According to SevenNet-l3i5 (machine-learned potential), ScTiZr₆Cu₄ (I4mm, No. 107) ((001) in-plane biaxial strain of +2.4%, no out-of-plane cell relaxation) (remark: without LO-TO splitting) has a highest optical phonon frequency at Γ of 184 1/cm. According to DFT-PBEsol, Li₂BiSbS₄ (P2/m, No. 10) (remark: doubtful) has a one-third of the trace of the high-frequency dielectric tensor of 10.75 and a direction-averaged n(0) of 3.279. At the GFN1-xTB (tight binding) level, GeSi₁₁ (P4̄m2, No. 115) shows a single-crystal elastic constant C13 of 61.20 GPa, a single-crystal elastic constant C33 of 126.4 GPa, a single-crystal elastic constant C44 of 56.42 GPa, a Poisson's ratio (Voigt–Reuss–Hill average) of 0.269, a Vickers hardness (empirical model) of 6.875 GPa and a longitudinal wave velocity of the polycrystalline aggregate of 7.770 km/s. At the DFT-PBEsol level, epsilon1-Cu3Ge (Pmmn) (-1.5% biaxial strain in the (001) plane) (remark: without LO-TO splitting) shows a highest optical phonon frequency at Γ of 258 1/cm.